First-principles data

formula, space group, case, functional, remark, result
Nb9Fe2Ru, C2/m, under biaxial strain of +2% in the (001) plane, r²SCAN, -, "density of states within about 0.4 eV of the Fermi level 0.707 states/eV per atom; energy relative to the unstrained cell 11.46 meV/atom; mean in-plane stress, positive in tension 5.408 GPa"
KTaF6, P42/mcm, -, GGA-PBEsol, without LO-TO splitting, highest zone-center phonon 678 cm⁻¹
Y2O2ClBr, P4mm, -, LDA, doubtful: it includes the strain energy of another functional's geometry, formation energy -3.4 eV per atom
MnHgCl2, C2/m, under biaxial strain of +2.4% in the (010) plane, SOGGA11-X, -, largest spin moment on one atom 4.578 μB
Ga6N3PAs2, P31m, -, GGA-PBEsol, -, elastic constant C33 225.7 GPa; elastic constant C44 45.07 GPa; Poisson's ratio (Hill average) 0.297; Vickers hardness (empirical estimate) 7.240 GPa; longitudinal speed of sound in a polycrystal 5.508 km/s; transverse speed of sound in a polycrystal 2.962 km/s
Sr2RuGa, R3m, at 1.5 GPa, r²SCAN, -, volume 31 Å³ per atom
Zr3Rh2AuAl3, P-62m, -, HSE, -, formation energy -0.9 eV per atom
Re4S4Te3Se, R3m, under biaxial strain of -0.5% in the (0001) plane, rSCAN, doubtful: the gap is so narrow that the bands may be crossed or inverted, computed smallest direct gap 0.627 eV
HgZn2S3, R3m, -, mTASK, -, electron effective mass 0.22 electron masses
InGa2BP4, R3m, "+1% biaxial strain in the (0001) plane, other dimensions held", GFN1-xTB (tight binding), -, "energy relative to the unstrained cell 2.308 meV/atom; mean in-plane stress, positive in tension 1.750 GPa"
B2 barium monotelluride, -, -, GGA-PBEsol, without LO-TO splitting, highest zone-center phonon 72 cm⁻¹
TiSeHI, R3m, -, LDA, without LO-TO splitting, highest zone-center phonon 998 cm⁻¹
Mg2Li, C2/c, -, PET-OMAD-S (machine-learned potential), -, volume 21 Å³ per atom
TiPd2, I4/mmm, "+3% uniaxial strain along [100], other dimensions held", EAM (force field), -, "energy relative to the unstrained cell 7.003 meV/atom; uniaxial stress, positive in tension 4.536 GPa"
Fe2CoSn3, Cmmm, -, LDA, -, magnetic moment 0.4 μB per atom
ordered HgSe0.2Te0.8, R3m, -, Stillinger-Weber (force field), without LO-TO splitting, highest zone-center phonon 202 cm⁻¹